DFT results

| Formula | Symmetry | System | Method | Result |
|---|---|---|---|---|
| trigonal TaCa$_5$Sb$_3$O$_{15}$ | P3m1 | - | DFT-r2SCAN | hole mass (harmonic mean over directions) 1.636 m_e |
| trigonal W$_3$NbSSe$_7$ | P3m1 | P = 3 GPa | GFN1-xTB (tight binding) | calculated band gap 0.00 eV |
| rhombohedral In$_4$HgP$_4$Te | R3m | - | r2SCANh+SOC | volume 27.1 Å³ per atom |
| B8P6SbAs | Amm2 | -2.4% uniaxial strain along [001] | DFT-HSE06 | calculated band gap 1.43 eV |